Within r2SCAN+rVV10, tetragonal CoZnGa2 [#136] is found to have an energy of formation of -0.17 eV per atom. HoSbTe [P4/nmm] was studied in PBE, where its energy of formation equals -1.08 eV per atom. Within r²SCAN, tetragonal RbMn2AsTe [#107] is found to have an energy of formation of -0.78 eV per atom. C54 TiGe2 [Fddd] was studied in PBE, where its energy of formation equals -0.42 eV per atom. Within r²SCAN, orthorhombic Sc2Cr4Ge5 [#72] is found to have an energy of formation of -0.36 eV per atom. orthorhombic K2CaCdAs2 [#72] was studied in HSEsol, where its energy of formation equals -0.73 eV per atom. cubic Mg2CO4 [#227] was studied in r²SCAN, where its energy of formation equals -1.88 eV per atom. Within r2SCAN+rVV10, tetragonal SrZnPF [#129] is found to have an energy of formation of -2.14 eV per atom.